Computed values

With WC, we obtain for PtPdH6 [R-3] a min. optical phonon freq. at Γ (imag. as negative) of 106.3 cm⁻¹.
With DFT (r2SCAN), we obtain for ZrY2MgN4 [I-42m] (cell parameters taken from MgIn2ZrN4) a min. optical phonon freq. at Γ (imag. as negative) of 176.2 cm⁻¹, an ε∞ (isotropic average) of 6.018, a polarization-averaged long-wavelength refractive index of 2.453 and a birefringence n∥ − n⊥ relative to the optic axis of 0.059.
With DFT (LDA), we obtain for VRu2Si [Fm-3m] (at 7.5 GPa) (remark: not the ground state) a min. optical phonon freq. at Γ (imag. as negative) of 239.5 cm⁻¹.
Calculations on LuKO2 [R-3m] with PBEsol+D4 yield a min. optical phonon freq. at Γ (imag. as negative) of 105.1 cm⁻¹, an ε∞ (isotropic average) of 3.749, a polarization-averaged long-wavelength refractive index of 1.936 and a birefringence n∥ − n⊥ relative to the optic axis of -0.161.
Calculations on Ag2Te2Se [C2/m] with optB88-vdW yield a min. optical phonon freq. at Γ (imag. as negative) of 41.74 cm⁻¹.
With DFT-PBEsol, we obtain for Ga2InP3 [C2/m] a min. optical phonon freq. at Γ (imag. as negative) of 52.48 cm⁻¹, a mean phonon thermal conductivity κph at a temperature of 300 K of 21.70 W/mK and a κl,avg (300 K, no isotope scattering) of 21.96 W/mK.
With MACE-MPA-0 (machine-learned potential), we obtain for PdKCsO2 [C2/m] a min. optical phonon freq. at Γ (imag. as negative) of 45.82 cm⁻¹.
With PBEsol+D3(BJ)-ATM, we obtain for Heusler SnPd2Hf [Fm-3m] a min. optical phonon freq. at Γ (imag. as negative) of 99.78 cm⁻¹.